When the (10-10) surface of LuCuIn in P-62m (12.6 Å film) is calculated with r²SCAN, the avg. NN distance r_NN is 2.757 angstrom, the distance between the top and bottom atomic planes of the slab is 11.20 angstrom and the shortest interatomic distance d_min is 2.679 angstrom.
We ran r²SCAN on the NiCo2Rh(100) surface in I4/mmm (3.6 Å film) and found that its avg. NN distance r_NN is 2.445 angstrom, its distance between the top and bottom atomic planes of the slab is 1.951 angstrom and its shortest interatomic distance d_min is 2.434 angstrom.